* (1 0 1) L10 FePt surface [P4/mmm], 17.5 Å thick film: GGA-PBE (remark: doubtful: it includes the strain energy of another functional's geometry) surface energy per unit area 1.93 J m⁻²
* (0 1 0) MnP-type PdSi surface [Pnma], 6.9 Å thick film: rev-vdW-DF2 (remark: doubtful: it includes the strain energy of another functional's geometry) surface energy per unit area 1.66 J m⁻²
* chalcopyrite CdSnAs2 [I-42d], (110) surface, 8.6 Å film: GGA-PBE (remark: doubtful: it includes the strain energy of another functional's geometry) surface energy per unit area 0.44 J m⁻²
* wurtzite CdTe [P63mc], (10-10) surface, 11.9 Å film: SevenNet-0 (machine-learned potential) surface energy per unit area 0.15 J m⁻²
* CdSnPAs [R3m], (11-20) surface, 4.2 Å film: PET-MAD-S 1.6 (machine-learned potential) surface energy per unit area 0.50 J m⁻²
* (0 0 1) rock-salt ZrN surface, 6.8 Å thick film: r2SCAN+rVV10 (remark: doubtful: it includes the strain energy of another functional's geometry) surface energy per unit area 1.83 J m⁻²
* (112̄0) Cd₂AsCl surface [P3m1], 8.8 Å thick film: GGA-PBEsol surface energy per unit area 0.15 J m⁻²
* MgHgZnTe3 [P3m1], (11-20) surface, 9.0 Å film: GGA-PBEsol surface energy per unit area 0.25 J m⁻²
* (1 0 0) WOS surface [Cmmm], 13.8 Å thick film: PW91 (remark: doubtful: it includes the strain energy of another functional's geometry) surface energy per unit area 0.78 J m⁻²
* Ta [Im-3m], (001) surface, 10.0 Å film: SevenNet-0 (machine-learned potential) surface energy per unit area 2.68 J m⁻² [experiment: Ta (Im-3m): mean surface energy = 2.5 J/m² (solid at melting point)]
* (1 1 1) Nb surface, 4.8 Å thick film: ADP (force field) (remark: doubtful: this method may have relaxed the cell to another structure than the given one) surface energy per unit area 1.75 J m⁻² [experiment: Nb (Im-3m): mean surface energy = 2.1 J/m² (high temperature, near melting point)]
* (1 0 0) ordered Hf₀.₅Ti₀.₅O₂ surface [P4̄2₁m], 4.8 Å thick film: GGA-PBE surface energy per unit area 0.81 J m⁻²
* HfO2 [Pca21], (100) surface, 10.5 Å film: GGA-PBE surface energy per unit area 1.19 J m⁻²
* (1 1 0) c-BN surface, 12.7 Å thick film: SevenNet-l3i5 (machine-learned potential) surface energy per unit area 2.19 J m⁻²
* (1 0 0) MgGeO₃ surface [C2/m], 12.4 Å thick film: RPBE surface energy per unit area 0.21 J m⁻²
* (1 1 0) fcc Co surface, 8.7 Å thick film: GGA-PBEsol (remark: doubtful: it includes the strain energy of another functional's geometry) surface energy per unit area 2.87 J m⁻² [experiment: Co (Fm-3m): mean surface energy = 1.95 J/m² (solid at melting point)]
* (112̄0) ordered Hf₀.₅Zr₀.₅ surface [P6̄m2], 6.3 Å thick film: PET-OMat-S (machine-learned potential) surface energy per unit area 1.76 J m⁻²
* (112̄0) Cd₂ZnTe₃ surface [P3m1], 6.9 Å thick film: GGA-PBE surface energy per unit area 0.21 J m⁻²
* CoNiCu [P3m1], (11-20) surface, 5.0 Å film: EAM (force field) surface energy per unit area 2.00 J m⁻²
* (112̄0) Ga₂AlPAs₂ surface [P3m1], 4.0 Å thick film: SCAN (remark: doubtful: it includes the strain energy of another functional's geometry) surface energy per unit area 0.64 J m⁻²
* Ag2NiSn [P4/nmm], (100) surface, 6.3 Å film: GGA-PBEsol surface energy per unit area 1.12 J m⁻²
* Al5PAs3Sb [Imm2], (010) surface, 6.1 Å film: GGA-PBEsol (remark: doubtful: it includes the strain energy of another functional's geometry) surface energy per unit area 0.82 J m⁻²
* (1 0 0) ordered Zr₀.₅Ti₀.₅Si surface [Pmn2₁], 3.7 Å thick film: DFT-LDA (remark: doubtful: it includes the strain energy of another functional's geometry) surface energy per unit area 2.23 J m⁻²
* (1 1 0) half-Heusler ScPdSb surface, 4.4 Å thick film: BLYP (remark: doubtful: it includes the strain energy of another functional's geometry) surface energy per unit area 0.77 J m⁻²